rev-vdW-DF2 predicts that monoclinic TaMo3S4Te4 (space group Pm) has a ΔHf of -0.64 eV/atom.
LAK predicts that tetragonal YLu2Au3 (space group P4/mmm) has a ΔHf of -0.85 eV/atom.
r2SCAN gives monoclinic FeCo2Ni (space group P2/m) (remark: doubtful: it includes the strain energy of another functional's geometry) a ΔHf of -0.04 eV/atom.
MS-B86bl gives orthorhombic CrFe2Si3 (space group Cmmm) a ΔHf of -0.16 eV/atom.
r2SCAN gives tetragonal CaScTl6 (space group P4/mmm) a ΔHf of -0.20 eV/atom.
rVV10 gives tetragonal CdZn3Te4 (space group I-42m) (remark: doubtful: it includes the strain energy of another functional's geometry) a ΔHf of -0.39 eV/atom.
PBEsol predicts that monoclinic Hf2Nb2Ge3 (space group C2/m) has a ΔHf of -0.46 eV/atom.
PBEsol gives tetragonal Hf2Ru3N5 (space group I4/mmm) a ΔHf of -0.48 eV/atom.
MACE-MPA-0 (machine-learned potential) predicts that a two-dimensional (2D) nanosheet of Sn2PtS6 has a ΔHf of -0.37 eV/atom.
MACE-MPA-0 (machine-learned potential) predicts that tetragonal W2Fe6SiGe3 (space group I4mm) has a ΔHf of -0.05 eV/atom.
PET-OMat-S (machine-learned potential) gives tetragonal CaCo2Pb2 (space group I4/mmm) a ΔHf of 0.15 eV/atom.
PBEsol gives BaAgPTe4 (space group I-4) (remark: doubtful: it relaxed to a cell whose proportions differ from the given one's by over 8%) a ΔHf of -0.34 eV/atom.
HSE06 predicts that trigonal LaYZn2Ga2 (space group P-3m1) (remark: doubtful: it includes the strain energy of another functional's geometry) has a ΔHf of -0.65 eV/atom.
PET-OMat-S (machine-learned potential) predicts that hexagonal Y3Rh2NiIn3 (space group P-62m) has a ΔHf of -0.68 eV/atom.
r2SCAN predicts that tetragonal Bi2GeTe4 (space group I-4m2) has a ΔHf of -0.06 eV/atom. Measurements on Bi2GeTe4 (R-3m) find a formation enthalpy of -149.8 kJ/mol (298 K, EMF).
PET-OMAD-S (machine-learned potential) gives rhombohedral Bi2Te3 (space group R-3m) a ΔHf of -0.02 eV/atom. Experimentally, it has a formation enthalpy of -18.7 kcal/mol (rhombohedral, 298 K).
LDA predicts that hexagonal Li6AsP (space group P-6m2) has a ΔHf of -0.76 eV/atom.
rSCAN gives HfZrO2Se2 (space group Pmm2) a ΔHf of -2.48 eV/atom.
LDA predicts that tetragonal Ti5AgIn4 (space group P4/mmm) (remark: doubtful: it includes the strain energy of another functional's geometry) has a ΔHf of -0.17 eV/atom.
MACE-MPA-0 (machine-learned potential) gives AgCu7 (space group Fm-3m) a ΔHf of 0.06 eV/atom.
LDA predicts that monoclinic HfSnPt2Se8 (space group P2/m) (remark: doubtful: it includes the strain energy of another functional's geometry) has a ΔHf of -0.56 eV/atom.
HSE06 predicts that monoclinic CoNi2Cu3Al6 (space group Pm) (remark: doubtful: it includes the strain energy of another functional's geometry) has a ΔHf of -0.45 eV/atom.
LDA predicts that monoclinic C6H8N2O2S (space group P2_1/c) (remark: doubtful: it includes the strain energy of another functional's geometry) has a ΔHf of -0.38 eV/atom.
LDA gives cubic TaW2Al (space group Fm-3m) (remark: doubtful: it includes the strain energy of another functional's geometry) a ΔHf of 0.14 eV/atom.
r2SCAN gives WTiSn2Se8 (space group C2/m) a ΔHf of -0.56 eV/atom.
MACE-MPA-0 (machine-learned potential) predicts that cubic TiIrCoCu (space group F-43m) has a ΔHf of -0.31 eV/atom.
PBEsol predicts that orthorhombic HfZr3CN2 (space group Imm2) has a ΔHf of -1.43 eV/atom.
PET-OMAD-S (machine-learned potential) predicts that orthorhombic Hf2SiGe (space group Pmmm) has a ΔHf of -0.53 eV/atom.
r2SCAN predicts that tetragonal Sr2Mg3GaSn4 (space group P-4m2) has a ΔHf of -0.42 eV/atom.
HSE06 gives monoclinic TaW2Ti4Nb2 (space group C2/m) (remark: doubtful: it includes the strain energy of another functional's geometry) a ΔHf of 0.05 eV/atom.
r2SCAN gives orthorhombic HgZn3S4 (space group Amm2) (Imm2 ordered phase) a ΔHf of -0.76 eV/atom.
PBEsol+D3 gives MgSnCl6 (space group P312) a ΔHf of -1.45 eV/atom.